wurtzite cadmium(II) selenide, -1% (10-10) biaxial strain by PET-OMat-S (machine-learned potential) -> lowest zone-center optical phonon frequency (negative if imaginary) 35.35 cm-1
Ta3FeRh2 (P4/mmm) by DFT (PBEsol) -> atomic volume 14.8 A^3/atom